DFT results

With DFT-LDA, we obtain for niobium phosphide (11-20) in P-6m2 (4.9 Å thick) an electron work function of 4.7 eV. With DFT (PBE), we obtain for ordered Zr0.5Ti0.5C (11-20) in R-3m (9.6 Å thick) an electron work function of 3.4 eV. Calculations on a (110) film of NaTl (about 8 Å thick, with La for the outermost Na) with DFT (PBE) yield an electron work function of 3.2 eV. With DFT (PBEsol), we obtain for As replacing Se (site 2 of 3) in a sheet of antimony triselenide (with 5.56% arsenic) an electron work function of 5.1 eV. Calculations on the (100) surface of WMoSi4 in C2/m (7.8 Å film) with optB88-vdW yield an electron work function of 4.6 eV. Calculations on a sheet of tantalum disulfide (biaxial strain ε∥ = +4%) with DFT (PBEsol) yield an electron work function of 6.1 eV. With DFT-LDA, we obtain for TiMo2S4 (0 1 0) in C2/m (4.7 Å thick) an electron work function of 4.8 eV. With DFT (PBE), we obtain for P substituting for S in a sheet of WS2 (under -2% of biaxial strain in its plane, 1 in 24) (remark: doubtful) an electron work function of 5.7 eV. With DFT (r2SCAN), we obtain for HfFeGe (10-10) in P-62m (11.2 Å thick) (remark: doubtful) an electron work function of 4.0 eV. Measurements on SiC (phase not stated) find a work function of 3.5 eV (thermionic emission). Calculations on the (10-10) surface of SiC in P63/mmc (9.9 Å film) with PBE+rVV10L yield an electron work function of 6.1 eV. With DFT (PBE), we obtain for ordered TaAs0.5P0.5 (0 1 0) in Imm2 (8.5 Å thick) an electron work function of 4.4 eV. Calculations on ordered NiGe0.5Si0.5 (1 0 0) in Pmn2_1 (5.0 Å thick) with DFT (PBE) yield an electron work function of 4.3 eV. With DFT (r2SCAN), we obtain for a (10-10) film of CsY (around 8 angstroms thick, outermost cesium swapped out for rubidium) an electron work function of 2.3 eV. With PW91, we obtain for AuCu3-type YSn3 (1 1 1) in Pm-3m (10.7 Å thick) an electron work function of 3.9 eV. Calculations on a sheet of ZrSnSe4 in P2/m (1-layer slab) with optB88-vdW yield an electron work function of 6.2 eV. Calculations on YInN2 (1 1 0) in P4/mmm (9.5 Å thick) with DFT-LDA yield an electron work function of 4.0 eV.